| formula | space group | theory | result |
|---|---|---|---|
| Ba3Mn2IrO9 (barium manganese iridium oxide) | R-3m | hybrid DFT (HSE06) | calculated least direct gap 1.65 eV |
| ordered NiI1.5Cl0.5 | C2/m | r2SCAN+U+rVV10 | calculated least direct gap 1.59 eV; calculated band gap with spin-orbit coupling 1.34 eV |
| Rb2PbRhCl8 (rubidium lead rhodium chloride) | P-1 | hybrid DFT (HSE06) | calculated least direct gap 0.87 eV |
| Rb2AgAsS4 | P-1 | hybrid DFT (HSE06) | calculated least direct gap 2.72 eV; calculated band gap with spin-orbit coupling 2.67 eV |